First-principles data

When Sn(Bi) in a sheet of BiSbTe3 (1 out of 4) is calculated with HSEsol, the calculated gap between filled and empty levels is 0.000 eV. When IrCo3Si4 (R3) is calculated with r²SCAN+rVV10, the calculated gap between filled and empty levels is 0.000 eV. We ran GFN1-xTB (tight binding) on 3R graphite (carbon) and found that its calculated gap between filled and empty levels is 0.000 eV. We ran r²SCAN on Br(Te) (next to 4 Hg) in CdHg2Te3 (#156) (1 out of 12) and found that its calculated gap between filled and empty levels is 0.000 eV. We ran r²SCAN on a neutral As vacancy (site 6 of 6) in Ga7AlAs8 (Pm) (32-atom cell) and found that its calculated gap between filled and empty levels is 0.000 eV. When P substituting for S (site 2 of 3) in SnSSe (P3m1) (1 in 12) is calculated with HSE06+D3(BJ), the calculated gap between filled and empty levels is 0.018 eV. We ran vdW-DF on neutral Vac(Ga) (site 1 of 6) in As2Ga3Sb (#156) (48-site supercell) and found that its calculated gap between filled and empty levels is 0.000 eV. We ran r²SCAN on Hg6SSe2Te3 (P3m1) and found that its calculated gap between filled and empty levels is 0.000 eV. We ran AM05 on Co8GeSi7 (#146) and found that its calculated gap between filled and empty levels is 0.000 eV. We ran optB88-vdW on a neutral Nb vacancy in TaNbC (C2/m) (under +1.5% of biaxial strain in the (11-20) plane, 24-atom cell) and found that its calculated gap between filled and empty levels is 0.000 eV. We ran revTPSS on Li2CoCl4 (Cmmm) and found that its calculated gap between filled and empty levels is 1.083 eV. We ran GGA-PBEsol on Ge2HfLi2Sr (#189) and found that its calculated gap between filled and empty levels is 0.022 eV. When Sn(In) (site 2 of 2) in ε-indium(II) selenide (+1.5% (0001) epitaxial strain, dopant fraction 1/16) is calculated with PBEsol+D3(BJ) (remark: doubtful: the moment doesn't fit the electron count, so bands are partly filled on this k-mesh), the calculated gap between filled and empty levels is 0.000 eV. When lithium hexafluoroferrate(III) (Li3FeF6) (#162) is calculated with WC, the calculated gap between filled and empty levels is 1.345 eV. When a neutral S-on-Te antisite in WSTe (P-6m2) (under -1.2% of biaxial strain in the (0001) plane, 24-atom cell) is calculated with LDA, the calculated gap between filled and empty levels is 0.000 eV. When neutral Vac(S) (site 3 of 3) in CeOS (#156) (36-site supercell) is calculated with PBE0, the calculated gap between filled and empty levels is 0.000 eV, the net spin moment of the cell is 2 μB and the largest spin moment on one atom is 0.611 μB. When Fe(Mo) (next to 6 Te) in Mo4SSe3Te4 (#156) (1 out of 16) is calculated with r²SCAN+rVV10, the calculated gap between filled and empty levels is 0.000 eV. We ran r²SCANh on C substituting for N in willemite-II Si3N4 (I-43d) (1 in 16) and found that its calculated gap between filled and empty levels is 2.483 eV, its net spin moment of the cell is 1 μB and its largest spin moment on one atom is 0.392 μB. When a neutral As-on-In antisite (next to 4 N) in In3N2As (P63mc) (36-atom cell) is calculated with GGA-PBE, the calculated gap between filled and empty levels is 0.000 eV. When neutral Vac(Si) (site 9 of 11) in GeSi11 (#8) (36-site supercell) is calculated with LDA, the calculated gap between filled and empty levels is 0.000 eV. When a neutral P vacancy in InAlPSb (P3m1) (36-atom cell) is calculated with vdW-DF-cx, the calculated gap between filled and empty levels is 0.000 eV. We ran r²SCAN+D3(BJ)-ATM on neutral Vac(Sb) (next to 2 Ga and 2 In) in AsGa3InSb3 (#38) (32-site supercell) and found that its calculated gap between filled and empty levels is 0.000 eV. When Al(Cd) in CdHgSTe (#160) (1 out of 7) is calculated with r²SCAN, the calculated gap between filled and empty levels is 0.000 eV. We ran PBE0@PBE on N substituting for O (site 1 of 2) in InGaAl2O6 (R3) (16.7% N) and found that its calculated gap between filled and empty levels is 2.393 eV, its net spin moment of the cell is 1 μB and its largest spin moment on one atom is 0.264 μB. When neutral Vac(Pb) in GeO4Pb (#31) (24-site supercell) is calculated with LDA, the calculated gap between filled and empty levels is 0.000 eV. We ran r²SCAN on neutral O(i) in CuAu-ordered copper indium selenide (32-site supercell) and found that its calculated gap between filled and empty levels is 0.072 eV. We ran r²SCAN+rVV10 on Sn(In) in AsIn4Sb3 (#215) (12.5% Sn doping) and found that its calculated gap between filled and empty levels is 0.000 eV. When vanadium substituting for Hf (next to 4 S and 2 Se) in Hf3S5Se3Zr (#8) (1 out of 6) is calculated with r²SCAN+D3(BJ), the calculated gap between filled and empty levels is 0.000 eV. When neutral Vac(Sn) (next to 3 Si and 1 Sn) in Si5Sn3 (#35) (32-site supercell) is calculated with GGA-PBEsol, the calculated gap between filled and empty levels is 0.000 eV. We ran GGA-PBE on neutral Vac(Ge) (site 3 of 11) in Ge11Si (#1) (24-site supercell) and found that its calculated gap between filled and empty levels is 0.000 eV. We ran rSCAN on Pb(Al) in AlB2P3 (#156) (1 out of 4) and found that its calculated gap between filled and empty levels is 0.000 eV. We ran LDA on neutral Sn(i) in HfS8Sn3 (#8) (24-site supercell) and found that its calculated gap between filled and empty levels is 0.000 eV.